## largely disordered Mg3Ba/HfO2 interface, with 4.5 interfacial O atoms per nm²
r2SCAN with HSE06 band edges results
remark: a learned potential made the glass; doubtful
p-type barrier height: 4.719 eV

## crystalline Nb3VN4/ZrO2 interface, with 2 interfacial O atoms per nm²
r2SCAN with HSE06 band edges results
remark: a learned potential made the glass; doubtful
p-type barrier height: 3.762 eV

## 4H-SiC with a Ga0.8Ti0.2O1.6 overlayer
r2SCAN with hybrid band edges results
remark: a learned potential made the glass
valence band discontinuity (barrier for holes): 2.274 eV

## GaN with a BO1.09N0.27 overlayer
r2SCAN with hybrid band edges results
remark: a learned potential made the glass
valence band discontinuity (barrier for holes): 0.941 eV

## SrTi/ZrO2 interface
r2SCAN with HSE06 band edges results
remark: a learned potential made the glass; doubtful
p-type barrier height: 4.355 eV

## Nb3Ti on amorphous Al2O3
r2SCAN with HSE06 band edges results
remark: a learned potential made the glass; doubtful
p-type barrier height: 4.553 eV

## 4H-SiC with a Si0.8Ti0.2O2 overlayer
r2SCAN with hybrid band edges results
remark: a learned potential made the glass
valence band discontinuity (barrier for holes): 2.984 eV

## largely disordered CdTi on amorphous ZrO2 with 7 O/nm² between them
r2SCAN with HSE06 band edges results
remark: a learned potential made the glass; doubtful
p-type barrier height: 4.149 eV